GaP/Al0.3125Ga0.6875P heterojunction, (001) orientation, at the in-plane lattice constant of GaP by HSE06 with spin–orbit coupling -> electron barrier from the first layer into the second -0.183 eV, hole barrier from the first layer into the second 0.182 eV, calculated first layer's gap 2.218 eV, calculated second layer's gap 2.218 eV
P-62m TaN(11-20)/P212121 As2O5(100) Schottky contact by r2SCAN+rVV10 with HSE06 band edges (remark: this method failed a lab check: a barrier's change between two metals on one substrate) -> electron barrier -0.06 eV, hole barrier 3.85 eV
P42/mnm GeO2(100) on Pnma SnS(100) by r2SCAN+rVV10 -> work of separation 0.37 J/m², shortest distance across 2.87 Å, interface dipole 1.25 eV
R-3m Al4C3(0001) on F-43m BeS(111)B by r2SCAN+rVV10 with HSE06 band edges -> valence offset (film less substrate) 1.77 eV, conduction offset (film less substrate) -0.17 eV
Fd-3m MgAl2O4(110) on Fd-3m Co3O4(110) by r2SCAN+rVV10 -> work of separation 4.85 J/m², shortest distance across 1.90 Å, interface dipole -0.86 eV
AlAs0.9375P0.0625/AlAs0.8125P0.1875 heterojunction, (001) orientation, at the in-plane lattice constant of GaAs by HSE06 with spin–orbit coupling -> electron barrier from the first layer into the second -0.073 eV, hole barrier from the first layer into the second 0.046 eV, calculated first layer's gap 1.987 eV, calculated second layer's gap 1.959 eV
crystalline Hf3TaC4 on amorphous Al2O3 with 7 O/nm² between them by r2SCAN with HSE06 band edges (remark: a learned potential made the glass; doubtful) -> hole barrier 4.26 eV
F-43m InAs(110) on Pnma CaH2(001) by r2SCAN+rVV10 with HSE06 band edges -> valence offset (film less substrate) 1.93 eV, conduction offset (film less substrate) -1.91 eV
4H-SiC channel with a Ti0.7Y0.3O1.85 dielectric by r2SCAN with hybrid band edges (remark: a learned potential made the glass) -> hole barrier 2.165 eV
Mg3Hf on a HfO2 substrate by r2SCAN meta-GGA (remark: a learned potential made the glass; this method failed a lab check: effective work function on HfO₂) -> effective work function 3.313 eV
AuCu3/c-BN(110) stack by r2SCAN meta-GGA -> interface energy 3.82 J/m²
Fm-3m LiF(100) on R3m InSe(0001) by r2SCAN+rVV10 with HSE06 band edges -> valence offset (film less substrate) -3.44 eV, conduction offset (film less substrate) 7.28 eV